Computed values

Task: estimate the PET-OMat-S (machine-learned potential) result for Mo substituting for Pt in PtS in P42/mmc (1 in 16).
Answer: substitution energy 1.55 eV

Task: estimate the PET-OMat-S (machine-learned potential) result for Al substituting for Ga (site 3 of 4) in Ga6PSb5 in Pmm2 (1 in 24).
Answer: substitution energy 0.01 eV

Task: estimate the r²SCAN+rVV10 result for Si substituting for As in Sr5BiAs2 in Fmmm (1 in 8) (remark: doubtful: it includes the strain energy of another functional's geometry).
Answer: substitution energy 2.36 eV

Task: estimate the optB86b-vdW result for Cl_O (next to 2 Bi and 1 In) in BiInO4 in Cmmm, No. 65 (substituted fraction x = 1/16) (remark: doubtful: it includes the strain energy of another functional's geometry).
Answer: substitution energy 0.83 eV

Task: estimate the r²SCAN+SOC result for Mg_Pd in MoSi2-type PdTi2 in I4/mmm, No. 139 (substituted fraction x = 1/9) (remark: doubtful).
Answer: substitution energy 1.94 eV

Task: estimate the r²SCAN+D3(BJ) result for Zn_Ag (3-fold site) in Ag4O4STe in P213, No. 198 (substituted fraction x = 1/16).
Answer: substitution energy -0.38 eV

Q: What does DFT-PBEsol give for C_N (site 2 of 8) in AlGa2In5N8 in P3m1, No. 156 (substituted fraction x = 1/24)?
A: The substitution energy is 3.13 eV.

Task: estimate the hybrid DFT (HSE06) result for Li_Ag in AgTi3 in P4/nmm, No. 129 (substituted fraction x = 1/8).
Answer: substitution energy -0.02 eV

Task: estimate the mBEEF result for Cd_Sc (next to 2 In, 2 Mg and 8 Sc) in InMgSc6 in P4/mmm, No. 123 (substituted fraction x = 1/24) (remark: doubtful: it includes the strain energy of another functional's geometry).
Answer: substitution energy -0.58 eV

Task: estimate the hybrid DFT (HSE06) result for O_N (site 3 of 4) in ordered Hf0.875Zr0.125N in P-1, No. 2 (substituted fraction x = 1/16) (remark: doubtful: it includes the strain energy of another functional's geometry).
Answer: substitution energy -0.89 eV

Task: estimate the TM result for Al substituting for Si (next to 10 Ni) in CoNi7Si2Ge2 in Pm (1 in 4) (remark: doubtful: it includes the strain energy of another functional's geometry).
Answer: substitution energy 0.34 eV

Task: estimate the DFT (r2SCAN) result for Mo_W (site 1 of 3) in S5Se3TaW3 in P3m1, No. 156 (substituted fraction x = 1/9) (remark: doubtful: it includes the strain energy of another functional's geometry).
Answer: substitution energy -0.26 eV